| formula | symmetry | case | method | remark | result |
|---|---|---|---|---|---|
| potassium lutetium sulfide (KLuS<sub>2</sub>) | R-3m | under biaxial strain of +3% in the (10-10) plane | DFT (LDA) | - | elastic strain energy 12.79 meV atom⁻¹; average in-plane stress (tensile positive) 3.007 GPa |
| MoSeTe | Pm | under biaxial strain of -0.8% in the (001) plane | vdW-DF-C09 | - | elastic strain energy 1.766 meV atom⁻¹; average in-plane stress (tensile positive) -1.575 GPa |
| IrCoSi2 | P21 | -1% uniaxial strain along [100] | DFT-PBEsol | - | elastic strain energy 0.826 meV atom⁻¹; σ (uniaxial, tension positive) -2.229 GPa |
| Li<sub>6</sub>ZnO<sub>4</sub> | P4<sub>2</sub>/nmc | under biaxial strain of +1.5% in the (001) plane | rigid-ion Morse (force field) | - | elastic strain energy 1.693 meV atom⁻¹; average in-plane stress (tensile positive) 2.043 GPa |
| InAlAsSb | P3m1 | +1.5% equibiaxial strain in (10-10), other strain components zero | SevenNet-0 (machine-learned potential) | - | elastic strain energy 4.485 meV atom⁻¹; average in-plane stress (tensile positive) 1.542 GPa |
| CrTiCN | R3m | under biaxial strain of +2% in the (0001) plane | PET-OMat-S (machine-learned potential) | not the ground state | elastic strain energy 11.45 meV atom⁻¹; average in-plane stress (tensile positive) 9.951 GPa |
| PbIrPAs | P3m1 | under biaxial strain of +1% in the (0001) plane | PET-OMat-S (machine-learned potential) | - | elastic strain energy 0.701 meV atom⁻¹; average in-plane stress (tensile positive) 0.443 GPa |
| Fe2Co3Pt | Cmmm | -1.6% biaxial strain in the (100) plane | PET-OMat-S (machine-learned potential) | - | elastic strain energy 7.760 meV atom⁻¹; average in-plane stress (tensile positive) -6.605 GPa |
| ordered Zr<sub>0.75</sub>Ti<sub>0.25</sub>N | Pmmm | under biaxial strain of +1.6% in the (010) plane | PET-OMAD-S (machine-learned potential) | - | elastic strain energy 9.981 meV atom⁻¹; average in-plane stress (tensile positive) 8.569 GPa |
| ordered Ge<sub>0.4</sub>Si<sub>0.6</sub> | R3m | under biaxial strain of +3% in the (0001) plane | Tersoff (force field) | - | elastic strain energy 22.81 meV atom⁻¹; average in-plane stress (tensile positive) 5.537 GPa |
| CuGaAl | Fmmm | +3% biaxial strain in the (001) plane, other dimensions held | SevenNet-l3i5 (machine-learned potential) | doubtful: it relaxed to a cell whose proportions differ from the given one's by over 8% | elastic strain energy 15.20 meV atom⁻¹; average in-plane stress (tensile positive) 4.877 GPa |
| y-YPS | - | uniaxial strain ε = -2% along [100] | PET-OMat-S (machine-learned potential) | - | elastic strain energy 1.801 meV atom⁻¹; σ (uniaxial, tension positive) -2.161 GPa |